First-principles data

Calculations on Mo$_{5}$Ta$_{4}$Zr [P4/mmm, tetragonal] with r2SCAN yield a width of hyperbolic range of 0.00 eV and a mean interband ε2 from 800 to 2500 nm of 35.